Computed values

1. Rb$_2$GeBr$_4$ (space group I4/mmm): WC calculated min. direct gap 1.078 eV
2. C4H12F4O2S2Sn2 (space group P-1), at 6 GPa: r2SCAN+D3(BJ)-ATM calculated min. direct gap 4.209 eV
3. HgCaAs (space group C2/m): PBEsol (remark: doubtful: the gap is so narrow that the bands may be crossed or inverted) calculated min. direct gap 0.631 eV
4. Pb$_4$S$_3$Te (space group C2/m), uniaxial strain ∥ [100]: +1.5%: revM06 calculated min. direct gap 2.261 eV
5. Ba$_2$Ca$_2$Zn$_2$AsPBi$_2$ (space group Cm), under an applied pressure of 3 GPa: PBEsol (remark: doubtful: the gap is so narrow that the bands may be crossed or inverted) calculated min. direct gap 0.265 eV
6. Nb$_2$Mg$_3$S$_8$ (space group C2/m): AM05 calculated min. direct gap 1.792 eV
7. AgNCO (space group P2$_1$/m): GW (G0W0@PBE) calculated min. direct gap 5.026 eV
8. Ti$_4$CaSrO$_{10}$ (space group P1), (100) plane strained biaxially by -3%, remaining dimensions unchanged: HSE12 calculated min. direct gap 5.145 eV